tetragonal Ba$_{9}$Sc$_{2}$Hf$_{6}$O$_{23}$F$_{2}$ (space group I4/mmm) was studied in r²SCAN, where its volume equals 15.2 Å³/atom.

Within r²SCAN, hexagonal LaMgIn (space group P$\bar{6}$2m) is found to have a volume of 28.7 Å³/atom.